| Formula | Symmetry | Case | Functional | Remark | Surface energy relative to the bulk and H2 molecules [J/m²] |
|---|---|---|---|---|---|
| rhombohedral SnGe3 | R3m, rhombohedral | (11-20) facet, slab thickness 6.3 Å, H-passivated | r²SCAN | - | 0.333 |
| SnGe | P21 | (001) surface, 15.1 Å film, hydrogen-capped | r²SCAN | - | 0.663 |
| tetragonal SnGe2 | I41/amd, tetragonal | (001) facet, slab thickness 13.5 Å, H-passivated | r²SCAN | - | 0.502 |
| trigonal Sn2GeSi | P-3m1, trigonal | (10-10) facet, slab thickness 3.7 Å, H-passivated | r²SCAN | - | 0.213 |
| monoclinic Sn3Ge4 | C2/m, monoclinic | (001) facet, slab thickness 12.8 Å, H-passivated | HSE06 | doubtful: it includes the strain energy of another functional's geometry | 0.444 |
| Ge5Si | C2/m | (100) surface, 11.9 Å film, hydrogen-capped | PBEsol | - | 0.316 |
| monoclinic SnGe5 | P21/m, monoclinic | (010) facet, slab thickness 4.1 Å, H-passivated | PBEsol | - | 0.323 |
| Ge3Si2C | I-4m2 | (100) surface, 7.4 Å film, hydrogen-capped | LDA | doubtful: it includes the strain energy of another functional's geometry | -0.275 |